Calculations on Si15C17 (P-42m) with DFT-HSE06 yield a computed electronic band gap of 2.2 eV.
With DFT (LDA), we obtain for the (20-21) facet of LaNi5 (P6/mmm) a workfunction of 4.1 eV. In experiments on LaNi5 (phase not stated), the work function is 3.47 eV (1200 to 1450 K, thermionic, at maximum emission current, thermionic emission).